Simulation summary

LiBa4BiTe3 (Pmmn) | r²SCAN+rVV10 | E$_{form}$ -1.7 eV atom⁻¹